| formula | system | method | remark | result |
|---|---|---|---|---|
| Rh in place of one Si atom in the top plane of the Si-terminated C49-TiSi2(021) surface | axes a < c < b, Rh relaxes off the site | rev-vdW-DF2 | the real surface would probably be partly covered by its own adatoms; not fully relaxed | z(Rh) − z(top atoms of clean surface) 0.08 Å; deviation of the rhodium atom from the regular lattice position 0.85 Å; shortest Rh–Si distance 2.42 Å; shortest Rh–Ti distance 2.47 Å; Bader net atomic charge Q(Rh) -0.82 e; Δr_max (host atoms) 0.22 Å |
| Rh substituting for one Si atom in the top layer of the Ni/Si-terminated NiSi(111) surface | lattice constants ordered b < a < c, rhodium displaced from the site upon relaxation | rev-vdW-DF2 | a host atom moved far off its site | z(Rh) − z(top atoms of clean surface) -0.67 Å; deviation of the rhodium atom from the regular lattice position 0.98 Å; shortest Rh–Si distance 2.28 Å; shortest Rh–Ni distance 2.53 Å; Bader net atomic charge Q(Rh) -0.73 e; Δr_max (host atoms) 1.47 Å |